Relaxed structures from a DFT study of these cases:
- an O vacancy with 2 N in place of 2 O beside it near the interface of amorphous SiO2 on amorphous InGaZnO4
- an O vacancy near the interface of amorphous SiO2 on amorphous InGaZnO4

They can include metastable forms and reference structures, such as a clean host or a free molecule. Learned potentials proposed many of the starting structures, and made any amorphous part.

A periodic cell (Ga20In20N2O147Si35Zn20, charge +1, net moment 1 μB), relaxed in r2SCAN:
244
Lattice="11 0 0 0 11 0 0 0 26.3236" pbc="T T T"
O 6.829 4.562 0.033
Si 9.274 10.13 0.102
O 7.575 10.006 0.198
O 4.589 10.308 0.305
O 6.652 1.913 0.399
O 9.711 0.587 0.513
Zn 0.451 5.798 0.546
Zn 8.765 2.176 0.613
O 4.583 3.787 0.596
O 1.517 7.486 0.553
Ga 6.212 0.183 0.746
O 2.041 2.546 0.758
O 1.912 10.443 0.86
In 5.372 5.83 0.952
O 9.565 6.031 1.046
O 6.685 7.451 1.139
O 9.983 9.063 1.135
In 8.671 7.59 1.948
Ga 0.831 8.819 1.881
Zn 2.956 3.911 1.973
In 1.749 1.07 2.232
O 9.015 3.307 2.155
O 1.027 4.798 2.222
Zn 4.477 9.507 2.547
O 6 10.906 2.532
O 4.229 5.485 2.686
O 2.562 8.526 2.833
Ga 10.624 3.716 2.882
O 5.937 2.925 3.19
O 10.828 7.607 3.169
O 0.598 10.338 3.223
O 3.398 10.987 3.343
O 3.079 2.558 3.419
O 0.394 2.145 3.47
Zn 7.806 2.686 3.48
O 8.113 8.657 3.634
Zn 3.573 7.084 3.713
Ga 5.505 4.602 3.772
O 6.964 5.736 3.847
Zn 0.743 6.03 3.832
Zn 7.421 10.421 3.795
In 4.944 1.277 3.996
O 5.016 8.374 4.146
O 8.492 1.013 4.22
Ga 2.149 9.889 4.155
O 10.224 4.721 4.473
In 10.531 0.693 4.741
Zn 6.711 7.546 4.667
O 2.316 6.252 4.944
In 9.848 8.285 4.915
Ga 2.41 2.219 5.127
O 6.202 10.977 5.299
O 4.722 4.668 5.424
In 8.308 5.168 5.419
O 1.58 0.587 5.497
O 7.305 3.338 5.573
O 2.545 9.061 5.712
O 4.075 1.793 5.888
O 8.336 7.186 5.907
Zn 5.03 9.431 5.886
O 9.944 10.055 5.885
O 1.701 3.657 6.052
Zn 10.771 3.849 6.203
Ga 3.041 4.961 6.209
O 0.098 7.111 6.245
In 7.758 1.3 6.262
O 9.995 2.074 6.439
Ga 1.875 7.541 6.516
Ga 5.615 3.671 6.747
O 6 7.946 6.824
In 2.131 10.488 7.3
O 9.355 4.899 7.36
O 3.104 6.432 7.383
O 6.101 2.065 7.523
O 4.273 10.22 7.53
Ga 4.59 1.054 7.658
O 3.899 4 7.719
O 6.495 5.108 7.678
Ga 10.164 6.718 7.826
Ga 7.489 8.237 7.815
Zn 5.079 6.544 7.922
Zn 9.752 10.016 7.872
N 8.263 0.355 8.116
Zn 10.945 1.699 8.054
O 1.681 8.568 8.233
O 2.872 1.312 8.435
O 0.424 10.936 8.372
N 9.199 8.173 8.528
Ga 7.914 4.417 8.624
Ga 2.65 3.138 8.694
O 0.796 3.227 8.873
O 0.489 5.984 8.879
O 6.884 9.201 9.346
Ga 7.113 1.048 9.511
In 2.322 6.948 9.467
O 4.483 7.522 9.49
O 5.272 0.647 9.653
O 7.202 3.023 9.708
In 4.844 9.533 9.655
Ga 10.847 4.509 9.85
O 9.021 4.986 9.988
Zn 1.043 9.591 9.962
O 3.543 3.079 10.378
Zn 5.433 3.723 10.536
In 8.615 9.078 10.615
O 6.264 5.624 10.692
O 3.348 5.67 10.711
O 2.986 10.038 10.664
O 10.37 10.231 10.653
In 3.231 1.06 10.83
O 8.026 0.699 11.095
O 10.056 2.641 11.246
O 1.439 8.021 11.165
Ga 4.805 6.622 11.313
O 0.696 4.926 11.405
Ga 7.997 5.755 11.391
Ga 10.583 0.843 11.546
Zn 2.57 4.222 11.645
O 9.075 7.181 11.7
O 1.351 1.407 11.807
In 8.049 2.704 11.826
O 4.832 8.377 12.026
O 5.867 2.515 12.107
In 0.316 6.82 12.441
O 7.604 9.265 12.501
In 2.801 8.886 12.732
Zn 10.983 3.749 12.764
O 7.762 4.569 12.75
O 3.739 1.131 12.893
Zn 8.011 0.117 13.076
O 4.617 5.61 13.123
O 10.032 0.01 13.182
Si 5.264 1.521 13.326
O 6.048 0.09 13.406
Ga 5.864 9.161 13.434
O 2.418 4.173 13.534
O 2.282 6.88 13.471
Zn 8.62 7.946 13.571
O 10.521 8.39 13.633
O 10.349 5.429 13.659
O 1.452 10.226 13.785
In 1.881 1.492 13.908
O 8.324 1.968 13.874
In 6.077 4.25 14.009
Si 3.158 5.578 13.956
Si 10.871 9.91 14.055
O 10.951 2.482 14.154
O 4.175 9.245 14.448
O 6.823 7.902 14.51
O 5.34 2.463 14.61
Si 9.498 2.429 14.909
Si 9.823 5.363 15.185
O 9.113 3.931 15.42
O 8.764 6.6 15.411
O 3.476 5.658 15.534
O 6.396 5.414 15.582
O 10.309 10.044 15.574
Si 7.133 6.801 15.692
O 2.319 1.88 15.808
Si 4.157 9.663 16.044
O 0.096 5.533 16.145
O 9.666 1.499 16.21
O 5.428 10.639 16.227
O 2.815 10.415 16.531
O 7.912 10.662 16.649
Si 9.497 10.953 16.643
O 4.465 3.716 17.013
Si 3.662 5.105 17.045
O 4.379 8.401 17.012
Si 2.565 0.947 17.075
O 6.811 7.401 17.154
Si 6.513 0.176 17.288
O 6.365 1.787 17.423
O 2.169 4.934 17.679
Si 0.625 5.42 17.655
Si 5.002 2.52 17.939
Si 5.362 7.473 17.898
O 3.843 1.393 17.982
O 4.553 6.082 17.993
O 1.315 1.002 18.093
O 10.08 10.666 18.114
O 0.512 6.914 18.283
O 10.661 4.425 18.496
O 6.317 10.558 18.777
Si 0.026 0.66 18.975
O 10.121 1.966 19.288
O 5.319 3.11 19.421
O 5.72 8.073 19.367
O 2.517 8.012 19.631
Si 1.047 7.33 19.737
Si 10.378 3.474 19.772
Si 5.759 9.603 19.942
O 3.117 4.145 20.444
O 4.215 9.897 20.353
O 0.469 10.984 20.363
O 0.064 8.382 20.477
O 1.17 5.994 20.631
O 0.679 3.437 20.73
Si 4.685 3.874 20.677
O 9.114 4.009 20.66
O 5.347 5.337 20.934
Si 3.247 8.728 20.895
Si 1.731 4.573 21.128
Si 0.571 9.692 21.305
O 6.585 9.786 21.317
O 4.002 7.579 21.764
O 2.095 9.422 21.793
O 4.877 2.999 22.024
Si 5.011 6.376 22.124
Si 8.777 3.947 22.239
O 7.467 3.054 22.529
O 6.428 7.015 22.528
O 10.71 9.927 22.632
O 1.896 4.709 22.726
Si 6.636 10.389 22.833
O 5.974 0.859 22.931
O 8.525 5.429 22.9
O 8.866 8.079 22.855
Si 6.034 2.459 23.006
O 10.093 3.404 23.01
O 8.218 10.63 23.128
Si 7.864 6.876 23.211
O 4.361 5.528 23.379
Si 9.366 9.537 23.39
Si 2.9 5.043 23.928
O 5.966 9.436 23.944
O 5.709 2.947 24.525
Si 10.505 3.431 24.575
O 0.669 2.339 24.83
O 2.914 3.68 24.827
O 2.353 6.33 24.776
O 7.635 6.896 24.836
O 9.663 9.522 24.976
O 2.772 9.098 25.146
O 2.919 0.919 25.219
O 10.853 4.92 25.176
O 9.07 3.175 25.336
Si 2.165 2.373 25.464
In 6.238 8.405 25.642
In 8.678 5.258 25.713
Si 2.725 7.574 25.75
Si 3.034 10.475 25.992
Si 5.88 3.242 26.101
O 4.289 7.315 26.229

A periodic cell (Ga20In20N2O147Si35Zn20, charge +4, net moment 2 μB), relaxed in r2SCAN:
244
Lattice="11 0 0 0 11 0 0 0 26.3236" pbc="T T T"
O 6.87 4.514 0.042
O 7.586 9.942 0.223
Si 9.283 10.082 0.166
O 4.569 10.229 0.341
O 6.684 1.869 0.377
Zn 8.841 2.125 0.54
Zn 0.436 5.699 0.549
O 1.496 7.394 0.531
O 4.62 3.723 0.592
Ga 6.219 0.138 0.681
O 2.055 2.495 0.731
O 9.698 0.498 0.75
O 1.882 10.356 0.824
In 5.371 5.772 0.904
O 9.546 5.942 1.032
O 6.611 7.439 1.167
O 9.969 8.95 1.151
Ga 0.811 8.696 1.82
Zn 2.994 3.837 1.924
In 8.604 7.494 1.885
In 1.722 0.995 2.149
O 9.113 3.24 2.14
O 1.037 4.713 2.267
Zn 4.471 9.436 2.406
O 6.001 10.915 2.489
O 4.272 5.405 2.689
O 2.545 8.416 2.784
Ga 10.669 3.633 2.973
O 5.989 2.87 3.248
O 10.845 7.494 3.188
O 0.59 10.21 3.178
Zn 7.829 2.542 3.272
O 3.364 10.904 3.256
O 3.068 2.508 3.403
O 0.429 2.038 3.507
Zn 3.589 7.006 3.641
O 8.118 8.581 3.614
Zn 7.385 10.322 3.697
Ga 5.556 4.563 3.778
Zn 0.782 5.946 3.819
In 4.87 1.229 3.864
O 7.019 5.685 3.884
O 4.997 8.343 4.069
Ga 2.17 9.765 4.076
O 8.489 0.945 4.251
In 10.532 0.462 4.557
Zn 6.682 7.5 4.633
O 10.311 4.562 4.663
In 9.83 8.163 4.873
O 2.343 6.191 4.958
Ga 2.385 2.129 5.096
O 6.157 10.862 5.221
O 1.527 0.511 5.442
O 4.753 4.614 5.439
In 8.368 5.121 5.441
O 7.292 3.352 5.678
O 2.539 8.997 5.68
O 4.103 1.735 5.803
Zn 4.912 9.366 5.818
O 8.32 7.161 5.95
O 9.946 9.949 5.886
In 7.426 1.267 6.084
O 1.817 3.555 6.221
Ga 3.108 4.934 6.192
O 0.071 6.981 6.285
O 10.102 2.041 6.431
Ga 1.853 7.473 6.474
Zn 10.918 4.002 6.569
O 5.984 7.947 6.725
Ga 5.678 3.657 6.764
In 2.084 10.475 7.241
N 9.318 1.639 7.324
O 3.069 6.367 7.417
O 9.24 4.917 7.504
O 4.249 10.185 7.489
Ga 4.524 1.033 7.588
O 6.119 1.973 7.554
O 6.381 5.188 7.707
Ga 7.501 8.243 7.697
O 3.951 3.887 7.815
Zn 10.258 9.534 7.762
Ga 10.146 6.624 7.888
Zn 5.041 6.693 7.878
O 1.51 8.544 8.14
O 2.755 1.258 8.164
Ga 2.361 3.002 8.375
O 0.384 10.921 8.415
N 9.181 8.11 8.528
O 0.504 3.26 8.576
Ga 7.716 4.583 8.808
O 0.46 5.934 9
Zn 10.598 1.492 9.063
O 6.911 9.378 9.12
O 4.367 7.642 9.446
In 2.312 6.953 9.457
O 4.974 0.716 9.601
In 4.853 9.61 9.604
Zn 4.729 4.16 9.669
O 6.558 3.452 9.818
Ga 10.879 4.407 9.951
Zn 1.066 9.647 10.024
O 3.031 3.036 10.177
O 8.98 4.672 10.204
Ga 6.293 1.684 10.381
O 6.583 6.354 10.478
In 8.567 9.036 10.489
O 3.657 5.569 10.554
O 2.93 10.126 10.702
O 10.321 10.262 10.7
O 10.24 2.301 10.79
In 3.257 1.146 11.053
O 7.83 1.11 11.114
O 1.468 8.008 11.097
Ga 4.959 6.771 11.262
Ga 8.035 5.886 11.431
O 0.691 4.856 11.524
Zn 2.596 4.287 11.567
O 9.228 7.221 11.641
Ga 10.748 0.718 11.766
In 8.524 2.954 11.819
O 5.214 2.075 11.874
O 4.854 8.524 11.97
O 1.415 1.363 12.059
O 7.614 9.361 12.339
In 0.303 6.88 12.398
O 7.607 4.6 12.643
In 2.857 9.036 12.741
Zn 7.99 0.234 12.982
O 4.732 5.811 13.068
O 3.638 0.687 13.237
O 9.984 10.982 13.303
Si 5.122 1.35 13.376
O 2.332 7.018 13.399
Ga 5.877 9.181 13.446
O 6.118 0.067 13.511
Zn 0.659 4.131 13.49
O 2.58 4.375 13.487
Zn 8.614 8.063 13.454
O 10.344 5.537 13.727
O 10.482 8.353 13.686
O 8.392 2.106 13.764
Si 3.294 5.809 13.918
O 1.375 10.138 13.874
In 6.056 4.316 14.04
O 10.959 2.505 14.079
In 1.824 1.246 14.168
Si 10.805 9.842 14.179
O 5.333 2.506 14.442
O 6.911 7.902 14.382
O 4.218 9.186 14.502
Si 9.526 2.497 14.89
Si 9.817 5.461 15.273
O 9.151 3.988 15.426
O 3.572 5.803 15.495
O 6.436 5.487 15.571
O 8.777 6.672 15.553
Si 7.147 6.89 15.685
O 10.274 9.992 15.682
O 2.184 2.091 15.924
O 9.672 1.494 16.127
O 0.152 5.574 16.147
Si 4.138 9.742 16.067
O 5.431 10.681 16.25
O 2.817 10.632 16.378
O 7.897 10.71 16.687
Si 9.475 10.985 16.697
O 4.535 3.802 16.92
Si 3.722 5.189 17.007
O 6.694 7.611 17.039
Si 2.551 1.089 17.133
O 4.233 8.547 17.134
Si 6.503 0.234 17.326
O 6.376 1.853 17.38
O 2.231 4.977 17.611
Si 0.692 5.476 17.669
Si 5.044 2.628 17.91
Si 5.307 7.603 17.904
O 3.86 1.523 17.977
O 4.59 6.163 17.964
O 1.345 1.004 18.181
O 10.071 10.745 18.158
O 0.603 6.965 18.295
O 10.715 4.481 18.485
O 6.299 10.658 18.824
Si 0.019 0.719 19.039
O 10.118 2.041 19.278
O 5.376 3.246 19.367
O 5.746 8.149 19.363
O 2.578 8.036 19.7
Si 10.407 3.542 19.768
Si 1.1 7.369 19.773
Si 5.781 9.663 19.983
O 0.43 0.046 20.43
O 3.154 4.194 20.398
O 4.247 9.948 20.421
O 0.108 8.426 20.491
O 0.719 3.456 20.701
Si 4.723 3.951 20.651
O 9.161 4.111 20.663
O 1.192 6.018 20.651
O 5.361 5.416 20.942
Si 3.279 8.779 20.966
Si 1.77 4.589 21.108
Si 0.585 9.734 21.341
O 6.634 9.789 21.347
O 2.112 9.486 21.83
O 4.037 7.641 21.852
O 4.923 3.043 21.977
Si 8.816 3.975 22.234
Si 5.034 6.417 22.165
O 7.506 3.078 22.498
O 6.459 7.034 22.591
O 1.947 4.661 22.708
O 10.727 9.946 22.673
O 5.996 0.885 22.893
O 8.903 8.091 22.937
Si 6.651 10.411 22.857
Si 6.069 2.481 22.959
O 10.135 3.398 22.977
O 8.561 5.425 22.996
O 8.223 10.636 23.203
Si 7.897 6.889 23.26
O 4.396 5.526 23.403
Si 9.394 9.564 23.441
Si 2.939 4.99 23.913
O 5.939 9.504 23.992
O 5.748 2.948 24.495
Si 10.542 3.369 24.536
O 0.695 2.267 24.805
O 2.954 3.617 24.809
O 2.348 6.246 24.776
O 7.653 6.897 24.891
O 9.731 9.595 25.025
O 2.765 9.022 25.128
O 2.944 0.851 25.219
O 10.877 4.842 25.184
O 9.095 3.095 25.281
Si 2.194 2.313 25.426
In 8.704 5.196 25.64
In 6.214 8.362 25.614
Si 2.711 7.497 25.727
Si 3.022 10.397 25.965
Si 5.918 3.201 26.069
O 4.271 7.261 26.231

A periodic cell (Ga20In20N2O147Si35Zn20, charge +2, net moment 2 μB), relaxed in r2SCAN:
244
Lattice="11 0 0 0 11 0 0 0 26.3236" pbc="T T T"
O 6.835 4.559 0.037
Si 9.275 10.129 0.105
O 7.576 10.004 0.205
O 4.576 10.306 0.34
O 6.657 1.913 0.407
O 9.718 0.579 0.537
Zn 0.452 5.797 0.534
O 1.517 7.484 0.548
Zn 8.776 2.17 0.585
O 4.588 3.782 0.602
Ga 6.214 0.182 0.746
O 2.032 2.547 0.758
In 5.374 5.828 0.943
O 1.897 10.434 0.86
O 9.566 6.022 1.046
O 6.681 7.453 1.146
O 9.982 9.056 1.136
In 8.666 7.585 1.939
Ga 0.829 8.82 1.861
Zn 2.967 3.909 1.958
O 9.046 3.295 2.138
In 1.743 1.07 2.223
O 1.04 4.805 2.222
Zn 4.473 9.518 2.516
O 6.006 10.923 2.539
O 4.243 5.488 2.691
O 2.557 8.523 2.825
Ga 10.641 3.724 2.877
O 5.957 2.937 3.219
O 10.832 7.609 3.166
O 0.593 10.345 3.228
O 3.391 10.99 3.339
O 3.096 2.565 3.412
Zn 7.818 2.664 3.422
O 0.423 2.165 3.499
O 8.111 8.654 3.639
Zn 3.582 7.088 3.697
Ga 5.512 4.614 3.784
Zn 0.76 6.041 3.817
Zn 7.418 10.421 3.797
O 6.976 5.745 3.866
In 4.94 1.283 3.982
O 5.015 8.391 4.133
Ga 2.15 9.878 4.137
O 8.493 1.023 4.223
O 10.228 4.727 4.474
In 10.533 0.698 4.733
Zn 6.705 7.553 4.662
O 2.329 6.258 4.947
In 9.85 8.295 4.897
Ga 2.393 2.23 5.104
O 6.205 10.99 5.309
O 4.738 4.681 5.443
In 8.319 5.173 5.42
O 1.568 0.604 5.51
O 7.302 3.356 5.638
O 2.547 9.074 5.708
O 4.066 1.803 5.874
O 8.35 7.196 5.942
Zn 5.022 9.437 5.869
O 9.93 10.064 5.877
O 1.708 3.661 6.064
Zn 10.776 3.843 6.187
Ga 3.052 4.962 6.21
O 0.109 7.139 6.232
In 7.755 1.314 6.257
O 9.988 2.076 6.453
Ga 1.891 7.544 6.497
Ga 5.635 3.679 6.764
O 5.991 7.949 6.814
In 2.113 10.498 7.288
O 9.371 4.912 7.376
O 3.109 6.439 7.388
O 4.266 10.227 7.522
Ga 4.558 1.064 7.607
O 6.088 2.05 7.554
O 3.906 4.003 7.729
O 6.495 5.113 7.721
Ga 10.162 6.748 7.792
Ga 7.5 8.229 7.78
Zn 9.749 10.026 7.844
Zn 5.083 6.547 7.92
N 8.265 0.366 8.127
Zn 10.941 1.71 8.067
O 1.695 8.586 8.232
O 2.862 1.313 8.436
O 0.409 10.939 8.39
N 9.204 8.193 8.525
Ga 7.932 4.419 8.625
Ga 2.649 3.139 8.691
O 0.793 3.241 8.885
O 0.494 6.034 8.86
O 6.885 9.209 9.322
Ga 7.066 1.052 9.48
In 2.337 6.965 9.457
O 4.495 7.519 9.504
In 4.837 9.535 9.613
O 5.247 0.638 9.681
O 7.215 3.012 9.713
Ga 10.862 4.572 9.8
Zn 1.049 9.589 9.945
O 9.026 4.971 10.013
O 3.545 3.081 10.382
Zn 5.426 3.723 10.524
In 8.623 9.105 10.571
O 6.246 5.602 10.706
O 3.322 5.687 10.73
O 2.984 10.03 10.673
O 10.398 10.222 10.7
In 3.264 1.053 10.828
O 7.981 0.628 11.086
O 1.428 8.022 11.165
O 10.033 2.564 11.277
Ga 4.796 6.619 11.322
O 0.671 4.914 11.396
Ga 7.975 5.741 11.397
Ga 10.645 0.818 11.59
Zn 2.551 4.216 11.635
O 8.99 7.212 11.713
O 1.388 1.435 11.828
In 8.031 2.681 11.796
O 4.849 8.373 12.049
O 5.873 2.47 12.087
In 0.347 6.808 12.458
O 7.653 9.323 12.531
Zn 10.934 3.732 12.728
O 7.763 4.536 12.746
In 2.798 8.898 12.72
O 3.764 1.08 12.907
Zn 8.033 0.128 13.114
O 4.619 5.597 13.122
O 10.021 -0.001 13.213
Si 5.28 1.505 13.325
O 6.083 0.073 13.434
O 2.422 4.154 13.528
O 2.292 6.872 13.469
Ga 5.827 9.161 13.473
O 10.336 5.424 13.644
Zn 8.631 7.927 13.582
O 10.521 8.38 13.63
O 1.442 10.233 13.778
In 1.917 1.544 13.92
O 8.317 1.937 13.868
In 6.075 4.25 14.01
Si 3.162 5.563 13.956
O 10.945 2.479 14.135
Si 10.876 9.894 14.08
O 6.84 7.898 14.472
O 4.159 9.248 14.463
O 5.355 2.455 14.6
Si 9.505 2.412 14.906
Si 9.817 5.349 15.176
O 9.094 3.916 15.39
O 8.757 6.596 15.386
O 3.482 5.644 15.529
O 6.393 5.421 15.574
O 10.303 10.016 15.592
Si 7.129 6.804 15.685
O 2.312 1.91 15.827
O 0.08 5.516 16.141
Si 4.138 9.672 16.064
O 9.678 1.481 16.198
O 5.425 10.629 16.233
O 2.798 10.439 16.523
O 7.908 10.664 16.641
Si 9.496 10.94 16.658
O 4.469 3.71 17.009
Si 3.661 5.096 17.046
O 4.345 8.406 17.027
Si 2.554 0.965 17.091
O 6.788 7.436 17.122
Si 6.511 0.172 17.297
O 6.36 1.783 17.42
O 2.164 4.927 17.666
Si 0.62 5.413 17.656
Si 5.003 2.52 17.949
Si 5.347 7.48 17.899
O 3.839 1.396 17.991
O 4.558 6.078 17.981
O 1.299 1.015 18.097
O 10.075 10.665 18.126
O 0.512 6.909 18.275
O 10.654 4.417 18.489
O 6.322 10.554 18.782
Si 0.017 0.666 18.99
O 10.105 1.967 19.292
O 5.323 3.114 19.424
O 5.727 8.07 19.361
O 2.518 8.003 19.63
Si 1.044 7.327 19.734
Si 10.372 3.476 19.774
Si 5.76 9.598 19.95
O 4.213 9.89 20.344
O 3.118 4.147 20.437
O 0.469 10.987 20.37
O 0.064 8.384 20.469
O 1.163 5.988 20.624
O 0.68 3.432 20.721
Si 4.684 3.878 20.681
O 9.112 4.02 20.659
O 5.348 5.34 20.934
Si 3.245 8.723 20.895
Si 1.731 4.57 21.124
Si 0.57 9.689 21.306
O 6.58 9.779 21.324
O 4.004 7.579 21.764
O 2.094 9.418 21.79
O 4.874 3.003 22.028
Si 5.012 6.376 22.128
Si 8.777 3.95 22.239
O 7.466 3.056 22.527
O 6.428 7.016 22.536
O 10.709 9.924 22.633
O 1.898 4.704 22.722
Si 6.633 10.391 22.839
O 5.973 0.861 22.926
O 8.526 5.427 22.913
O 8.866 8.079 22.861
Si 6.034 2.46 23.005
O 10.098 3.405 23
O 8.215 10.629 23.133
Si 7.865 6.876 23.215
O 4.362 5.526 23.382
Si 9.365 9.538 23.392
Si 2.9 5.039 23.925
O 5.958 9.447 23.957
O 5.712 2.942 24.528
Si 10.508 3.427 24.563
O 0.669 2.332 24.825
O 2.914 3.678 24.83
O 2.352 6.326 24.775
O 7.638 6.897 24.842
O 9.665 9.527 24.979
O 2.776 9.097 25.148
O 2.921 0.915 25.231
O 10.855 4.914 25.174
O 9.069 3.172 25.319
Si 2.163 2.37 25.461
In 6.244 8.398 25.639
In 8.683 5.254 25.704
Si 2.727 7.57 25.745
Si 3.029 10.47 25.997
Si 5.885 3.239 26.101
O 4.29 7.312 26.228

A periodic cell (Ga20In20N2O147Si35Zn20), relaxed in r2SCAN:
244
Lattice="11 0 0 0 11 0 0 0 26.3236" pbc="T T T"
O 6.851 4.574 0.022
Si 9.296 10.13 0.102
O 7.601 10.014 0.192
O 4.679 10.317 0.181
O 6.684 1.923 0.412
O 9.737 0.596 0.471
Zn 8.804 2.188 0.642
O 4.61 3.795 0.593
Zn 0.463 5.802 0.568
O 1.532 7.5 0.551
O 2.099 2.549 0.745
Ga 6.245 0.192 0.759
O 2.013 10.461 0.849
In 5.398 5.836 0.972
O 9.572 6.057 1.021
O 6.687 7.472 1.144
O 10.001 9.073 1.144
In 8.678 7.6 1.946
Ga 0.86 8.796 1.917
Zn 2.972 3.914 1.992
In 1.818 1.062 2.223
O 9.022 3.326 2.174
O 1.044 4.794 2.218
O 6.017 10.857 2.53
Zn 4.529 9.466 2.636
O 4.25 5.469 2.696
O 2.613 8.518 2.848
Ga 10.65 3.697 2.893
O 5.946 2.894 3.178
O 10.857 7.587 3.165
O 0.646 10.314 3.194
O 0.406 2.101 3.385
O 3.098 2.55 3.426
O 3.453 10.975 3.353
Zn 7.822 2.662 3.499
O 8.127 8.633 3.643
Zn 3.595 7.062 3.742
Ga 5.529 4.57 3.781
O 6.984 5.706 3.828
Zn 7.442 10.396 3.825
Zn 0.754 6.009 3.866
In 4.992 1.254 4.038
O 8.502 0.98 4.196
O 5.051 8.328 4.205
Ga 2.18 9.906 4.176
O 10.286 4.694 4.486
In 10.557 0.69 4.713
Zn 6.749 7.5 4.707
In 9.868 8.262 4.918
O 2.335 6.236 4.958
Ga 2.451 2.204 5.141
O 6.237 10.952 5.326
O 1.63 0.556 5.441
O 4.733 4.646 5.429
In 8.36 5.11 5.388
O 7.307 3.318 5.551
O 2.562 9.057 5.724
O 4.11 1.785 5.912
O 8.381 7.118 5.88
Zn 5.058 9.417 5.931
O 9.981 10.039 5.865
O 1.743 3.638 6.065
Ga 3.064 4.955 6.228
O 0.119 7.091 6.241
In 7.854 1.308 6.303
O 10.068 2.068 6.287
Zn 10.824 3.81 6.287
Ga 1.891 7.543 6.53
Ga 5.596 3.633 6.755
O 6.045 7.931 6.855
In 2.108 10.513 7.303
O 9.343 4.869 7.365
O 3.133 6.43 7.389
O 6.134 2.047 7.521
O 4.274 10.201 7.553
Ga 4.633 1.026 7.716
O 3.859 3.955 7.738
O 6.459 5.076 7.694
Ga 10.153 6.697 7.806
Ga 7.484 8.245 7.895
Zn 9.721 10.016 7.854
Zn 5.092 6.539 7.952
N 8.548 0.643 8.195
Zn 10.379 1.574 8.204
O 1.685 8.551 8.227
O 2.894 1.273 8.445
O 0.429 10.934 8.392
N 9.213 8.166 8.527
Ga 2.513 3.077 8.608
Ga 7.891 4.399 8.627
O 0.643 3.131 8.797
O 0.493 5.941 8.842
O 6.88 9.148 9.429
Ga 7.213 1.057 9.465
In 2.307 6.938 9.462
O 4.467 7.536 9.5
O 5.341 0.642 9.635
O 7.145 3.051 9.741
In 4.844 9.549 9.689
Ga 10.821 4.469 9.811
Zn 1.002 9.604 9.911
O 9.002 5.001 9.977
O 3.439 3.081 10.331
Zn 5.351 3.702 10.47
O 6.237 5.632 10.691
O 3.331 5.682 10.73
In 8.613 9.09 10.651
O 2.976 10.047 10.685
O 10.359 10.214 10.711
In 3.144 1.075 10.811
O 8.03 0.714 11.135
O 1.406 8.032 11.141
O 10.002 2.663 11.262
Ga 4.791 6.637 11.307
O 0.657 4.926 11.376
Ga 7.969 5.758 11.375
Ga 10.503 0.853 11.551
Zn 2.527 4.224 11.627
O 9.044 7.185 11.712
O 1.282 1.413 11.812
In 7.985 2.725 11.823
O 4.813 8.393 12.027
O 5.802 2.562 12.116
In 0.284 6.829 12.413
O 7.588 9.283 12.545
Zn 10.931 3.756 12.736
In 2.769 8.904 12.702
O 7.744 4.592 12.76
O 3.683 1.155 12.877
Zn 7.971 0.144 13.1
O 4.596 5.646 13.135
O 9.999 0.034 13.222
Si 5.207 1.541 13.316
O 5.995 0.112 13.389
Ga 5.838 9.173 13.431
O 2.399 4.193 13.522
O 2.249 6.902 13.463
Zn 8.593 7.942 13.583
O 10.496 8.398 13.634
O 10.339 5.44 13.659
O 1.427 10.232 13.786
In 1.83 1.5 13.896
O 8.283 1.996 13.89
Si 3.13 5.601 13.942
In 6.033 4.255 13.979
Si 10.847 9.916 14.058
O 10.922 2.515 14.158
O 4.145 9.255 14.443
O 6.774 7.892 14.515
O 5.289 2.471 14.61
Si 9.471 2.447 14.909
Si 9.804 5.374 15.178
O 9.098 3.947 15.438
O 8.735 6.606 15.398
O 3.439 5.672 15.53
O 6.376 5.392 15.577
O 10.312 10.043 15.593
Si 7.1 6.786 15.68
O 2.281 1.873 15.803
Si 4.136 9.668 16.033
O 9.652 1.51 16.207
O 0.068 5.558 16.151
O 5.407 10.646 16.215
O 2.798 10.414 16.542
O 7.897 10.671 16.622
Si 9.484 10.963 16.636
O 4.441 3.727 17.013
Si 3.636 5.114 17.034
O 4.37 8.409 17.004
Si 2.541 0.948 17.07
O 6.794 7.38 17.152
Si 6.5 0.184 17.264
O 6.347 1.794 17.404
O 2.146 4.932 17.677
Si 0.608 5.435 17.653
Si 4.984 2.524 17.925
Si 5.346 7.474 17.889
O 3.822 1.402 17.972
O 4.521 6.092 17.989
O 1.298 1 18.101
O 10.043 10.69 18.122
O 0.518 6.932 18.28
O 10.642 4.453 18.508
O 6.32 10.564 18.755
Si 0.003 0.673 18.979
O 10.113 1.989 19.297
O 5.317 3.101 19.412
O 5.713 8.081 19.355
O 2.531 8.038 19.618
Si 1.068 7.342 19.728
Si 10.37 3.497 19.781
Si 5.773 9.612 19.926
O 3.118 4.107 20.449
O 4.235 9.917 20.352
O 0.439 10.992 20.368
O 0.082 8.383 20.479
O 1.212 6.004 20.614
O 0.674 3.457 20.733
Si 4.691 3.863 20.672
O 9.116 4.033 20.682
O 5.331 5.338 20.907
Si 3.263 8.747 20.886
Si 1.744 4.577 21.127
Si 0.578 9.698 21.304
O 6.617 9.798 21.287
O 4.014 7.592 21.749
O 2.111 9.447 21.776
O 4.908 3 22.024
Si 5.02 6.382 22.102
Si 8.793 3.954 22.265
O 7.49 3.045 22.541
O 6.452 7 22.479
O 10.733 9.91 22.643
O 1.908 4.73 22.722
Si 6.665 10.382 22.814
O 5.997 0.851 22.924
O 8.53 5.426 22.947
O 8.878 8.07 22.853
Si 6.056 2.451 23.014
O 10.114 3.412 23.023
O 8.246 10.627 23.111
Si 7.859 6.885 23.221
O 4.375 5.541 23.361
Si 9.382 9.526 23.395
Si 2.916 5.061 23.924
O 6.008 9.396 23.896
O 5.732 2.933 24.532
Si 10.532 3.443 24.59
O 0.703 2.355 24.83
O 2.945 3.694 24.81
O 2.372 6.348 24.767
O 7.61 6.917 24.837
O 9.677 9.505 24.977
O 2.802 9.103 25.128
O 2.955 0.932 25.178
O 10.88 4.936 25.176
O 9.101 3.186 25.353
Si 2.205 2.382 25.454
In 8.691 5.276 25.695
In 6.211 8.447 25.661
Si 2.741 7.587 25.752
Si 3.097 10.489 25.957
Si 5.909 3.246 26.109
O 4.299 7.315 26.236
